We ran rev-vdW-DF2 + harmonic transition-state theory on outward migration of nitrogen at the Al/Ni-terminated (110) surface of NiAl (the most weakly bound atom of an adsorbed layer of 5.7 N atoms/nm² (4 per cell), with the others left on the surface, from its most stable site up to 2.15 Å deep to that on the surface) (remark: not checked against measurements) and found that its log10 of the rate constant in s⁻¹ (200 °C) is 2.7, its log10 of the rate constant in s⁻¹ (300 °C) is 4.5 and its log10 of the rate constant in s⁻¹ (400 °C) is 5.8.

When subsurface H interstitial at the Si-terminated ZrSi2(021) surface (axes c < a < b, the most weakly bound atom of an adsorbed layer of 9.8 H atoms/nm² (6 per cell), with the others left on the surface, most stable site 2.58 to 5.16 Å deep) is calculated with r2SCAN+rVV10 on rescaled rev-vdW-DF2 geometries (remark: the same calculation in rev-vdW-DF2 missed its lab check on pure metals), the energy relative to H on the surface is 1.06 eV.

When acetylacetone (enol) adsorbed on InP(100)-(2×2), ending in P dimers with one H each (coverage 0.72 per nm², intact) is calculated with ωB97M-V//r2SCAN+rVV10 (remark: not checked against measurements), the adsorption energy (negative if bound) is -0.93 eV.

We ran HISS on a regular O atom near the interface of SiO2 on 4H-SiC(1-100) (2.0 Å into the amorphous SiO2 from interface 1, total charge +1, reaction: among the atoms of H in a bond of the channel, a step that breaks C-H and forms O-H) (remark: one path at one site in one model; a more direct path may be much lower; the products have a lower arrangement; not checked against measurements) and found that its reverse barrier is 1.61 eV.

We ran RPBE//r2SCAN+rVV10 on the etch step (*N)2(*NH)Ti(NH2) + HF(g) → (*N)2(*NH)TiF + NH3(g) (HF replacing NH2; Ti in place of the reacting Si atom) on β-Si3N4(0001) with 6.0 NH2 and 6.0 NH per nm² (1.50 nm² cell) (remark: not checked against measurements) and found that its reaction energy (from the separated reactants to the separated products) is -1.47 eV, its reaction energy (from the separated reactants to the adsorbed products, before desorption) is -1.26 eV and its desorption energy of the gaseous product is -0.21 eV.

When the band of the bend of OH bonded to Si (mixed with the symmetric Si-O stretch of OH bonded to Si; the lower in wavenumber of 2 such; one mode per cell) at the reacting site after the step O-H* + HfCl4 → O-HfCl3* + HCl on (0001) surface of α-quartz SiO2 bearing 9.7 geminal silanols per nm² (1.4 nm² cell) is calculated with DFT-PBEsol (remark: such values missed their lab check in r2SCAN+rVV10; the product may have lower forms; less sure, as it couples to atoms that were held), the harmonic wavenumber is 851 cm-1.

We ran RPBE//r2SCAN+rVV10 on the etch step *AlF2 + *O + HF(g) + HF(g) → *AlF2-F + *O-H + HF(g) (HF splitting its H-F bond over AlF2 and O, with a second HF as the proton's relay) on amorphous Al2O3 with 7.2 F per nm² (at a site with one Al that starts bonded to F at 1.65, F at 1.72, O at 1.79 and O at 1.82 Å, 1.11 nm² cell) (remark: not checked against measurements; a better way to the gas may need less; one patch of a glass that a learned potential made; one site of one small amorphous model; the surface is metastable, as it has a lower form) and found that its desorption energy of the gaseous product is 0.42 eV.

When the surface step with line direction [001] on the (110) plane of elemental rhodium (Fm-3m, no. 225) (unreconstructed, one layer high) is calculated with r2SCAN+rVV10 on rescaled PBEsol geometries (remark: this method missed its lab check; not converged with the slab's thickness or the k-mesh; run without spin, though a magnetic state lies lower; sensitive to numerical error, as the lowest step costs so little), the ratio of step energies (this one's per length to that of the step along [1-10]) is 14.89.

We ran hybrid DFT (HSE06) on interstitial Fe in ferroelectric LiTaO3 (R3c) (remark: a lower state may be missing; less sure for a partly filled d or f shell; the host's gap is unsure; the guest may have taken a host atom's site; this method missed its lab check) and found that its transition level above valence band (+1/0) is 5.31 eV and its transition level below conduction band (+1/0) is 0.12 eV.

We ran HSE06 on r2SCAN geometries on an In atom (bonded to 5 O; to 6 O without the defect; 2.57 Å from the defect) at an O vacancy (charge 0; the missing O was bonded to 3 In; nearest metals In at 1.6 Å, In at 2.2 Å, In at 2.6 Å, In at 2.8 Å and Ga at 3.0 Å) in amorphous In-Ga oxide (In:Ga = 3:1) (remark: such values missed their lab check, which had only other elements; a learned potential made the glass) and found that its quadrupole coupling C_Q of ¹¹⁵In is 257 MHz.

When a nearest-neighbor In_Sn–In_Sn pair in rutile tin(IV) oxide (P42/mnm, no. 136) (charge -1, spin 1/2, about Cs symmetry, nucleus: Sn with 6 O at 2.01 to 2.12 Å, 2.12 Å from the atom with the most spin) is calculated with hybrid DFT (HSE06), the net spin on the atom (in its Voronoi cell) is -0.006 electrons, the net s spin on the atom (in its PAW sphere) is -0.004 electrons, the net p spin on the atom (in its PAW sphere) is -0.007 electrons, the net d spin on the atom (in its PAW sphere) is -0.002 electrons and the net f spin on the atom (in its PAW sphere) is 0.001 electrons.

When the band of the Si-Si stretch of SiH3 bonded to Si (mixed with the motion of the slab's own bonds; one mode per cell) at the reacting site after the step SiH3Cl(g) → SiH3* + Cl* (at the two atoms of one dimer (bare Si and bare Si)) on Si(001)-(2×1):H surface (termination intact outside the sites involved) (2.4 nm² cell) is calculated with rev-vdW-DF2 (remark: not checked against measurements; the product may have lower forms), the infrared intensity (per cell, field normal to the surface) is 0.0 km/mol.

We ran hybrid DFT (HSE06) on Bi on Y's site in YAl3N4 (Cm) (an ordered alloy) (remark: spin-orbit coupling matters here, and is left out; a charge may not be stable; the host's gap may be too narrow) and found that its transition level above valence band (0/-1) is 3.62 eV and its transition level below conduction band (0/-1) is 0.11 eV.

When aqueous [Pd(C3H3O4)(H2O)3]⁺ (square planar, singlet, ligand bound by 1 carboxyl O, protonated at carboxyl O; ligand, in any protonation state: malonate) is calculated with B3LYP-D4/C-PCM with no outer waters, the bond length from Pd to the ligand's carboxyl O is 1.999 Å, the shortest bond length from Pd to water is 2.035 Å and the longest bond length from Pd to water is 2.063 Å.

We ran RPBE//r2SCAN+rVV10 on the reaction Hf* + 4 F* + CH3OH(g) → Hf vacancy + HfF3(OCH3)(g) + HF(g) at a top Hf atom (originally bonded to 6 F; already out on the surface, 6.3 Å from its lattice site) on F-terminated m-HfO2(-111) (18.3 F nm⁻²) (in a rebuilt form of the surface, 1.31 nm² cell) (remark: r2SCAN+rVV10 missed its lab check on which materials etch; the surface has many rebuilt forms, and lower ones may exist; the surface is metastable, as it has a lower form) and found that its overall reaction energy per atom removed is 1.32 eV.

When the Si-Si bond rupture of Si(OH)2-Si under attack by OH⁻ (with N(CH3)4⁺) in aqueous solution, on an edge of a ten-atom cage of silicon with H caps, as on a (100) face (cluster model) (3 further explicit waters, etchant at 1 mol/L, its parts already together, associative path) is calculated with ωB97M-V/SMD//B3LYP-D4 (remark: this method missed its lab check), the electronic energy of the product complex relative to the separated reactants is -179.0 kJ/mol.

When the reactant complex of the gas-phase reaction MoO2(acac)2 + SiH(NH2)3 → MoH(O)(OSi(NH2)3)(acac)2 (singlet; second reactant: a molecular model of a hydride on nitride; surface modeled: silicon nitride; acac: acetylacetonate) is calculated with ωB97M-V//ωB97X-D3(BJ) (remark: not checked against measurements), the enthalpy at 298 K relative to the separated reactants is -29.6 kJ/mol.

When an N atom (in C7H11NZr; bonded to 2 C and Zr, and to Hf of the surface) of the adsorbed product of the step O-H* + O-Zr(C5H5)(NMe2)2* → (O)2Zr(C5H5)(NMe2)* + HNMe2 (earlier: ZrCp(NMe2)3 binds at O-H and loses NMe2 as HNMe2) on hydroxyl-covered monoclinic HfO2(-111) with OH densities of 2.3 nm⁻² (terminal) and 2.3 nm⁻² (bridging) (coverage 0.76 per nm²) is calculated with r2SCAN on r2SCAN+rVV10 geometries (remark: the product may have lower forms), the Bader charge of N (ground state) is -1.28 e, the Bader charge of N (with the core hole, counting its charge) is -1.21 e and the adsorbate's gain of Bader electrons with the core hole (which overstates the charge transfer) is 0.25.

We ran HISS + one-dimensional multiphonon theory with HSE06 coupling on a nearest-neighbor Be_Ga–V_O pair in beta-gallium sesquioxide (on the Ga site with 4 O neighbours at a mean 1.84 Å and the O site with 3 Ga neighbours at a mean 1.91 Å, net spin 1 μB at charge 0 and 0 μB at charge -1, in a metastable form at charge -1) (remark: one charge is never the lowest (negative U); such values missed their lab check badly, and real capture can be far faster) and found that its direct multiphonon capture cross-section at 300 K (electron capture at charge 0) is 1.7e-14 cm².

When a nearest-neighbor F_i–H_i pair in gallium mononitride (net spin 1 μB at charge +1 and 0 μB at charge 0, in a metastable form at charge 0) is calculated with HISS (remark: the same atoms are lower as another defect; from an extrapolated curve; such values missed their lab check), the relaxation energy (charge +1, from the geometry of charge 0) is 1.93 eV and the Huang Rhys factor (charge +1, from the geometry of charge 0) is 48.

When gaseous Ti(NHSiH2NHSiH2N(CH3)2)(N(CH3)2)3 is calculated with ωB97X-D3(BJ), the dipole moment is 1.39 D.

We ran LAK on r2SCAN geometries on an O atom (bonded to 1 In and 2 Ga; to 2 In and 2 Ga without the defect; 2.35 Å from the defect) at an O vacancy (charge +2; the missing O was bonded to 1 In, 1 Ga and 1 Zn; nearest metals Ga at 2.1 Å, Zn at 2.1 Å, In at 2.2 Å, Ga at 3.1 Å and Ga at 3.3 Å) in amorphous In-Ga-Zn oxide (In:Ga:Zn = 3:2:1) (remark: such values missed their lab check; a learned potential made the glass) and found that its quadrupole coupling C_Q of ¹⁷O is 3.58 MHz.

When a nearest-neighbor N_i–V_Ni pair in Ni-Al compound Ni5Al3 (Cmmm, no. 65) (vacancy on the 4e Ni site, with the a axis shorter than b) is calculated with DFT (r2SCAN), the relaxation volume (192-site supercell) is 3.8 Å³, the distance from the defect atom to the nearest Ni atom is 1.84 Å, the distance from the N defect atom to the center of the vacant site is 1.51 Å and the Bader charge of the N defect atom is -2.05 e.

We ran r2SCAN+rVV10 on rescaled rev-vdW-DF2 geometries on Nb substituting for one Cu atom in the first layer of the Cu(111) surface (remark: the same calculation in rev-vdW-DF2 missed its lab check on pure metals) and found that its substitution energy (Nb taken from solid Nb, Cu returned to solid Cu) is 1.55 eV and its segregation energy (from the like site 4.1 Å deep, negative if this site is favored) is 0.17 eV.